With r2SCAN with HSE06's shift, we obtain for Ge₀.₀₇Si₀.₂Se₀.₇₃ glass (remark: a learned potential made the glass) a refractive index at a wavelength of 1550 nm of 2.234.
With r2SCAN with HSE06's shift, we obtain for amorphous Si18Se74Te8 (remark: a learned potential made the glass) a refractive index at a wavelength of 1550 nm of 2.505.